Computed values

r2SCAN+rVV10 gives the band of the antisymmetric C-H stretch of CH3 bonded to C (6 modes per cell) at the reacting site after the step SiH3(NiPr2) → SiH3* + NiPr2* on bare Mo(110) (1.1 nm² cell) (remark: such values missed their lab check in r2SCAN+rVV10; the product may have lower forms) a harmonic wavenumber (intensity-weighted mean) of 3110 cm-1, an anharmonic wavenumber (Morse estimate) of 2977 cm-1 and a harmonic wavenumber with D in place of H of 2303 cm-1.
PBEsol ΔSCF on r2SCAN+rVV10 geometries predicts that a surface O atom (bonded to H and 3 In; 0.1 Å above the adsorbate-free surface's top heavy atom) beside reacted HBr (split into Br (on In) and H (on O)) on bixbyite In2O3 exposing an adsorbate-free (111) plane (coverage = 0.56/nm2) (remark: its lab check passed, but had no case like this; other products may be lower) has a core-level O 1s binding energy (from the vacuum level of the adsorbate-free surface, calibrated to one measured line) of 537.06 eV and a core-level O 1s binding-energy shift (relative to the substrate's own line) of 1.96 eV.